| Formula | Case | Functional | Remark | net Rh growth per cycle at 100 °C [atoms/nm²] |
|---|---|---|---|---|
| Rh(acac)(cod)/O₃/H₂ process for thermal Rh ALD on Rh(100) | doses: 10 Pa for 2 s then 100 Pa for 10 s then 100 Pa for 10 s, with 5 s purges, acac: acetylacetonate, cod: 1,5-cyclooctadiene | a mean-field microkinetic model on optB88-vdW//rev-vdW-DF2 (worse than guessing on published processes) | this model missed its lab check; the model has no sink for the precursor's carbon, so any that stays limits growth; saturation is unsure, as dense layers rebuild the surface; no growth of Rh; that may be false, as this functional puts deposition too far uphill | 0.00 |